1. gaseous MoCpH(CO)2⁺, doublet, cation of: dicarbonyl(cyclopentadienyl)hydridomolybdenum: ωB97X-D3(BJ) ZPVE 2.986 eV
2. a-HfO$_2$ (6.7 OH/nm²), reaction O-H* + HfCp2Cl2 → O-Hf(C5H5)Cl2* + CpH (HfCp2Cl2 = dichlorobis(cyclopentadienyl)hafnium) at a full inhibitor layer of acetic acid (bound by AcOH + OH* → C2H3O2* + H2O; 6.7 per nm²), less one molecule per cell,, 1.19 nm² cell: rev-vdW-DF2//r2SCAN+rVV10 (remark: not checked against measurements; a surface atom is drawn up, over an unknown barrier; from a constrained structure, not a true saddle; one patch of a glass that a learned potential made; the true top may be higher) transition-state energy relative to the separated reactants 0.94 eV, activation energy E$_a$ referenced to the adsorbed state 1.62 eV, inhibitor-induced shift in transition-state energy (inhibited minus uninhibited surface, each at its best site) 1.36 eV
3. the reaction MoO2I2* + Al* → MoO2I* + AlI* on Mo(321) precovered with 5.4 Al per nm², 1.11 nm² cell: r2SCAN+rVV10//rev-vdW-DF2 (remark: the same calculation in rev-vdW-DF2 missed its lab check on clean surfaces' barriers) E$_{TS}$(covered) − E$_{TS}$(clean), both relative to the gas phase 1.90 eV
4. non-crystalline InGaZnO$_4$ formed by cooling at 3 kelvin per picosecond, O atom (bonded to 1 In and 2 Ga; 3.82 Å from the defect) at an O vacancy holding two H (charge +2; as one H on metal and a hydroxyl; the missing O was bonded to 2 In and 1 Zn; nearest metals In at 2.1 Å, Zn at 2.1 Å, In at 2.2 Å, Ga at 2.9 Å and Zn at 3.4 Å): LAK on r2SCAN geometries (remark: such values missed their lab check; a learned potential made the glass) C_Q(¹⁷O) 4.46 MHz